First-principles data

formula; system; theory; remark; ¹⁷O QCC (C_Q) [MHz]; electric field gradient asymmetry parameter
a-InGaZnO₄ at a low density of 5.24 g/cm³; "O atom (bonded to 3 In and 1 Ga; 3.39 Å from the defect) at interstitial H (charge -1; as H on metal; nearest metals Ga at 1.6 Å, Ga at 1.8 Å, Ga at 2.6 Å, Zn at 2.7 Å and Zn at 3.4 Å)"; DFT (r2SCAN); "such values missed their lab check; a learned potential made the glass; usually not the lowest form at this charge"; 2.14; 0.28